| compound | space group | functional | result |
|---|---|---|---|
| Ca₈Se₇ | Fm-3m | HSE06, on r²SCAN's cells | HSE06 gap's slope with the logarithm of the volume 0.95 eV; HSE06 gap's slope with pressure -20.4 meV per GPa |
| B₂CaSe₄ | Cccm | HSE06, on r²SCAN+rVV10's cells | HSE06 gap's slope with the logarithm of the volume 2.59 eV; HSE06 gap's slope with pressure -56.6 meV per GPa |
| FK₃Se | Pm-3m | HSE06 under pressure (with r²SCAN's cells and pressures) | HSE06 gap's slope with the logarithm of the volume -4.46 eV; least direct HSE06 gap's slope with the logarithm of the volume -4.46 eV |
| Tl2BrCl | R-3m | HSE06 under pressure (with r²SCAN+rVV10's cells and pressures) | HSE06 gap's slope with the logarithm of the volume 4.50 eV; least direct HSE06 gap's slope with the logarithm of the volume 4.50 eV |
| AlGaLi₂Te₄ | I-4 | HSE06 under pressure (with r²SCAN's cells and pressures) | HSE06 gap's slope with the logarithm of the volume 1.16 eV; least direct HSE06 gap's slope with the logarithm of the volume -3.00 eV |
| CdP₄ | P2₁/c | HSE06 under pressure (with r²SCAN's cells and pressures) | HSE06 gap's slope with the logarithm of the volume 4.49 eV; least direct HSE06 gap's slope with the logarithm of the volume 4.48 eV |
| Cs₂Te | Fm-3m | HSE06 under pressure (with r²SCAN's cells and pressures) | HSE06 gap's slope with the logarithm of the volume -1.77 eV; least direct HSE06 gap's slope with the logarithm of the volume -3.14 eV |
| Ba3(CN2)2Te | P-3m1 | HSE06 under pressure (with r²SCAN's cells and pressures) | HSE06 gap's slope with the logarithm of the volume 1.63 eV; least direct HSE06 gap's slope with the logarithm of the volume 1.63 eV |